Computed values

PBE+D3 gives O4SiSn (space group #31) (+1% biaxial strain in the (001) plane, other dimensions held) a hole mass (harmonic mean over directions) of 1.695 m_e.